DFT results

We ran revPBE on the (001) FeB-type HfSi surface (10.5-Å-thick slab) and found that its work function Φ is 3.9 eV.
When the (11-20) ordered Hg0.5Cd0.5Se surface (space group P3m1) (8.8-Å-thick slab) is calculated with RPBE, the conduction band minimum below the vacuum level is 4.4 eV.
When a (111)-oriented film of Ru (approximately 11 Å thick, with Cu on the outermost Ru sites) is calculated with DFT-PBE, the near-Fermi-level density of states (DOS, window half-width ≈ 0.2 eV) is 0.927 states/eV per atom.
When the (010) surface of Ta4WTiC6 (space group C2/m) (4.7 Å film) is calculated with r²SCAN+rVV10 (remark: doubtful: it includes the strain energy of another functional's geometry), the surface formation energy is 3.9 J m-2.
We ran DFT-PBE on ordered Cd0.5Zn0.5Al1.5Ga0.5O4 (space group P-1) and found that its average distance from Al to its 4 nearest neighbors is 1.875 Å.
We ran DFT-PBE on magnesium sulfide (MgS) (space group P63mc) and found that its a is 4.033 Å, its c-axis lattice parameter is 19.65 Å, its mass density is 2.029 g/cc, its nearest-neighbor distance averaged over all atoms is 2.464 Å and its separation of the closest pair of atoms is 2.461 Å. Experimentally, MgS (Fm-3m) has a density of 2.68 g/cm³ (pycnometry).
When the (001) surface of titanium tantalum nitride (TiTa2N3) (space group I4/mmm) (19.5-Å-thick slab) is calculated with vdW-DF-cx, the near-Fermi-level density of states (DOS, window half-width ≈ 0.2 eV) is 0.421 states/eV per atom.
When V_O^× (site 2 of 4) in barium hafnium lead oxide (Ba3HfPb2O9) (space group P4/mmm) (supercell size: 30 atoms, reference: pure elements) is calculated with DFT-PBE, the defect formation energy is 2.6 eV.
We ran DFT-PBEsol on the (110) body-centered cubic Ta surface (9.3-Å-thick slab) and found that its work function Φ is 4.9 eV. In the lab, the (110) surface of Ta (Im-3m) shows a work function of 4.8 eV (bcc, single crystal, (110) face, thermionic emission).
We ran PBE+D3(BJ) on a sheet of Janus PtSSe (space group P3m1) (2 layers) (remark: doubtful) and found that its valence band maximum below the vacuum level is 4.6 eV.
We ran PW91 on Cu_Zn in ilmenite-type SnZnO3 (space group R-3) (dopant: Cu, 25%) and found that its net spin magnetic moment per cell is 1 Bohr magnetons and its largest atomic spin magnetic moment is 0.599 Bohr magnetons.
We ran PET-OMAD-S (machine-learned potential) on antifluorite Li2S (space group Fm-3m) and found that its ΔHf is -1.4 eV/atom. In the lab, Li2S (Fm-3m) shows a formation enthalpy of -441.4 kJ/mol (298.15 K).
When In2Si25C27 (space group R3m) (pair in the far arrangement) is calculated with DFT-PBE (remark: doubtful: it includes the strain energy of another functional's geometry), the energy of the pair relative to the two isolated defects is -0.372 eV.
We ran MACE-MPA-0+D3(BJ) (machine-learned potential) on Bi3Sb3Se4Te5 (space group Cm) and found that its polycrystalline shear modulus in the Voigt-Reuss-Hill approximation is 16.80 GPa and its polycrystalline Young's modulus (Hill) is 43.15 GPa.
We ran PET-OMat-S (machine-learned potential) on the (001) surface of galena (PbS) (14.7-Å-thick slab) and found that its surface formation energy is 0.2 J m-2.
When the (010) surface of SnSi2N4 (space group P21/m) (6.1 Å film) is calculated with DFT-PBEsol, the surface formation energy is 2.0 J m-2.
We ran DFT-PBEsol on barium niobium oxide (Ba4Nb2O9) (space group P63/m) and found that its a is 6.037 Å and its c-axis lattice parameter is 16.44 Å.
We ran RPBE on the (100) surface of hafnium nickel silicide (HfNi2Si2) (space group I4/mmm) (7.5-Å-thick slab) and found that its near-Fermi-level density of states (DOS, window half-width ≈ 0.2 eV) is 0.840 states/eV per atom.
When CuMnO2 (space group P-1) is calculated with DFT-PBEsol, the calculated largest energy gap near the Fermi level is 0.427 eV and the calculated energy gap between occupied and unoccupied states is 0.427 eV.
We ran DFT-PBEsol on TiSiC2 (space group Cm) and found that its calculated largest energy gap near the Fermi level is 0.825 eV and its calculated energy gap between occupied and unoccupied states is 0.825 eV.
When ordered Ba0.25Sr0.75F2 (space group C2/m) is calculated with DFT-PBE (remark: doubtful: it includes the strain energy of another functional's geometry), the ΔHf is -3.9 eV/atom.
We ran optB88-vdW on a neutral Si vacancy (site 2 of 4) in Si2CGe (space group P3m1) (32-atom cell) and found that its near-Fermi-level density of states (DOS, window half-width ≈ 0.4 eV) is 0.159 states/eV per atom.
We ran DFT-r2SCAN on ordered Y2Mg0.5Zn0.5S4 (space group F-43m) and found that its directional harmonic mean hole mass ⟨1/mh*⟩⁻¹ is 0.611 m_e.
We ran DFT-r2SCAN on titanium tantalum carbide (TiTaC2) (space group Pmmn) and found that its a is 3.115 Å, its lattice parameter b is 4.402 Å and its c-axis lattice parameter is 6.215 Å.
When ordered Cd0.5Zn0.5Al2O4 (space group C2/m) is calculated with MACE-MPA-0 (machine-learned potential), the bulk modulus B is 186 GPa.
When ScYN2 (space group C2) is calculated with DFT-r2SCAN, the volume per atom is 13 Å3/atom.
We ran PET-MAD-S 1.6 (machine-learned potential) on Si substituting for Al (site 4 of 5) in WMoAl10 (space group P312) (1 in 30) and found that its substitutional energy is 0.5 eV.
We ran DFT-PBEsol on V_N^× in ordered W0.5Mo0.5N (space group P63/mmc) (supercell of 32 atoms) (remark: doubtful: the average over energy may be far from the value at the Fermi level itself, and can even change the other way) and found that its near-Fermi-level density of states (DOS, window half-width ≈ 0.4 eV) is 0.386 states/eV per atom.
We ran DFT-PBEsol on Hg_In (site 1 of 2) in copper indium telluride (CuIn2Te4) (space group I-4) (1 in every 10 substituted) and found that its a is 6.003 Å, its c-axis lattice parameter is 11.87 Å, its avg. dopant–NN distance (4 neighbors) is 2.801 Å and its ΔV/V (per-atom volumes) is -0.560 %.
When the (010) surface of PbSi2Ge3 (space group Imm2) (18.4 Å film) is calculated with AM05 (remark: doubtful: it includes the strain energy of another functional's geometry), the surface formation energy is 1.0 J m-2.
We ran r²SCAN+rVV10 on the (010) surface of indium gallium aluminum phosphide (InGaAlP3) (space group Imm2) (7.9-Å-thick slab) and found that its valence band maximum below the vacuum level is 5.6 eV.
When a nanosheet of 2H-WSSe (2-layer) is calculated with r²SCAN+rVV10, the directional harmonic mean hole mass ⟨1/mh*⟩⁻¹ is 1.021 m_e.